Computed values

O-vacancy defect in a-InGaZnO4 cooled at 3 K ps⁻¹ (realization no. 6 of the 168-atom cell) was studied in r²SCAN (remark: a learned potential made the glass; not checked against measurements), where its site-averaged energy over all O sites above the lowest-energy form found, q = +2, locally relaxed equals 1.63 eV and its spread (standard deviation) of the site energies over all O sites in charge state +2, each locally relaxed equals 0.62 eV.